At the HISS level, CsBeF3 (P212121) shows a calculated lowest direct band-gap energy E_dir of 10.07 eV.
According to DFT-r2SCAN, Ge substituting for Ga in InGaPSb (P3m1) (25% Ge) has a calculated width of the largest electronic gap close to EF of 0.228 eV and a calculated energy separation between the highest filled and lowest empty states of 0.000 eV.
At the DFT-PBEsol level, the (010) surface of Pt5Cu (Cmmm) (17.4 Å film) shows a DOS near EF (about ±0.2 eV) of 1.114 states/eV per atom.
According to MACE-MPA-0 (machine-learned potential), Ag3 Al4 Cu1 O8 (R-3m) has a B0 of 162 GPa.